Formula, Symmetry, System, Method, Remark, Calculated largest spacing between adjacent energy levels near the Fermi level [eV], Calculated E_LUMO − E_HOMO [eV], Total spin magnetic moment of the cell [μB], Highest spin magnetic moment among all atomic sites [μB]
Ba4Ta2O9, P63/m, "Hf substituting for Ba (site 2 of 3), 1 in 8", B3PW91, "doubtful: the moment doesn't fit the electron count, so bands are partly filled on this k-mesh", 3.911, 0.000, 1.498, 0.366